Computed values

Q: What does HSE06 ΔSCF on r2SCAN+rVV10 geometries give for a Hf atom (bonded to 4 O, and to 3 O of the surface) of intact adsorbed Hf(OMe)4 on amorphous HfO2 with a surface OH density of 6.7 nm⁻² (coverage 0.84 × 10¹⁴ cm⁻²) (remark: its lab check passed, but had no case like this; one small patch, and a learned potential made the glass; less sure for a transition metal in a compound)?
A: The Hf 4f7/2 binding energy shift relative to the substrate peak is 0.82 eV.